When a Hf atom (in C8H20HfN2; bonded to 2 N, and to 4 O of the surface) of the adsorbed product of the step O-H* + O-Hf(NEt2)3* → (O)2Hf(NEt2)2* + HNEt2 (earlier: Hf(NEt2)4 binds at O-H and loses NEt2 as HNEt2) on hydroxylated monoclinic HfO2(-111), with 2.3 terminal OH and 2.3 bridging OH per nm² (coverage 0.76 per nm²) is calculated with PBEsol ΔSCF on r2SCAN+rVV10 geometries (remark: its lab check passed, but had no case like this; its calibration, in a metal, may not carry over; the product may have lower forms; less sure for a transition metal in a compound), the core-level Hf 4f7/2 binding energy (from the vacuum level of the adsorbate-free surface, calibrated to one measured line) is 20.05 eV.